compound	space group	case	method	calculated band gap [eV]
cadmium mercury zinc selenide CdHgZn4Se6	P3m1	-	B3LYP	1.30
GeClBr	C2/m	at 6 GPa	DSH	3.11
Ru2TaVO8	Imm2	-	HSE06	0.00
RbFeO6I	P312	at 20 GPa	SCAN	0.98